amorphous InGaZnO4, O atom (bonded to 2 Ga and 1 Zn; 2.32 Å from the defect) at interstitial H (charge +1; as a hydroxyl; nearest metals Ga at 2.4 Å, Ga at 2.5 Å, Zn at 2.7 Å, Ga at 3.0 Å and Ga at 3.1 Å); r2SCAN meta-GGA (remark: not checked against measurements; a learned potential made the glass; without the cell's charged background, about 0.2 eV higher per unit of positive charge; with the core hole its sign may differ); ΔEB(O 1s, initial state) with respect to the pristine-film O average: 0.08 eV; O 1s BE shift (initial state only, same atom, defective minus pristine): -0.05 eV